Simulation summary

Compound; Space group; Case; Theory; Remark; Result
CuAu-ordered GaAlAs2; P-4m2; In on Al's site, an ordered alloy, with the pure elements as reservoirs; rev-vdW-DF2 with HSE06 band edges; not checked against measurements; "formation energy for EF in the middle of the band gap 0.84 eV; most stable charge state with the Fermi level at midgap 0.00 e"
H2O* decomposition to OH* + H* over Mo/N-terminated β-Mo2N(001); -; -; rev-vdW-DF2; not checked against measurements; energy change of the surface reaction, each species adsorbed on its own -0.67 eV
rhombohedral ZnInGaO4; #160; Fe(Zn) defect, ordered structure, charge state +2, 4 unpaired electrons, phonon-carrier scattering neglected, directionally averaged; HSE06 (partly with r²SCAN force constants) + T-matrix and Boltzmann transport; "the same calculation in r2SCAN missed its lab check on dopants that give free carriers; the defect's scattering is probably a little low; leaves out scattering by the defect's spin or reorientation; the real, disordered material conducts heat much less well"; "defect concentration nd that lowers κL by 10% at 300 K 4.2e+19 cm^-3; defect concentration nd that lowers κL by 50% at 300 K 8.6e+20 cm^-3"
SiO2 in the amorphous state; -; reaction Si-O + HCl → Si-Cl + H-O of one molecule with one Si-O bond, attack at the Si of one SiO4 unit, 1.63 Å bond picked for low final-state energy, leaving O shared by 2 Si with a bridging angle of 143°; PBE0-D3(BJ) on r²SCAN+rVV10 geometries; "barely checked against measurements; a learned potential made the glass; probably about 0.2 eV too low, to judge by coupled cluster on molecules"; "reaction barrier measured from the free molecule and the empty glass 0.99 eV; E_act with respect to the molecule's most favorable state next to the bond 1.44 eV"
(100) silicon substrate, originally bare with buckled dimers in a p(2×2) pattern, that has taken up 6.8 × 10¹⁴ HCl/cm²; -; recoil ejection of SiCl3 from the surface, 1.18 nm² cell, 0 K, initial velocity along the outward normal given to the whole SiCl3 unit, which is anchored by 1 Si-Si bond and whose Si sits 1.03 Å below the top atom; HSE06 on r²SCAN geometries; the same calculation in r2SCAN missed its lab check on differences between elements' cohesive energies; ΔE for removal of neutral SiCl3 to infinity (all atoms frozen) 2.83 eV
otherwise clean Si(001)-2×1; -; reaction CH3* + H* → CH4(g) (recombinative desorption) at neighbouring atoms of two dimers in one row (Si-CH3 and Ge-H), 2.36 nm² cell; RPBE//r²SCAN+rVV10; not checked against measurements; "reaction energy ΔEr to the isolated products 0.49 eV; reaction energy to the adsorbed products, before desorption 0.57 eV; desorption energy of the volatile product -0.08 eV"
Hf(NMe2)4 adsorbed on bare cubic TaN(100), distorted; -; 0.65 intact molecules per nm²; vdW-DF2; "the same calculation in r2SCAN+rVV10 missed its lab check; the clean slab has a lower form in this method; may include a relaxation of the slab itself; the thin slab distorts; the surface is metastable, as it has a lower form"; E_ads (negative for stable adsorption) -2.48 eV
gaseous S(OH)2; -; -; PBE0-D3(BJ); -; "R(S-O), central atom-ligand 1.637 Å; IAO charge on the central S 0.62 e; QTAIM charge on the central S 1.12 e"